compound  symmetry  theory  R at λ = 450 nm [%]  R at λ = 550 nm [%]  R at λ = 633 nm [%]  R at λ = 650 nm [%]
Sr2Au3Zn4Al intermetallic  #115  DFT (r2SCAN)  66  71  70  70
WMoCo2P4  P-6m2  DFT (r2SCAN)  49  44  50  51